{"formula": "MgHf4N5", "sg": "I4/m", "xc": "r²SCAN", "interband ε2 at 3 eV": 1.2, "interband ε2 at 5 eV": 3.6}
{"formula": "Rb2Na2SiO4", "sg": "Pbca", "xc": "HSE06", "computed band-gap energy [eV]": 4.81}
{"formula": "LaPdAgSi2", "sg": "I-4m2", "xc": "r²SCAN", "C11 [GPa]": 182, "C12 [GPa]": 62.7, "C13 [GPa]": 91.1, "C33 [GPa]": 177, "C44 [GPa]": 72.0, "C66 [GPa]": 53.6}
{"formula": "C9H6S2", "sg": "P-1", "xc": "r²SCAN+rVV10", "band gap pressure coefficient [meV/GPa]": -103, "computed change in band gap per unit volumetric strain [eV]": 1.23, "computed hydrostatic deformation potential of the lowest direct gap (dE/d ln V) [eV]": 1.23, "bulk modulus under hydrostatic loading [GPa]": 11.9}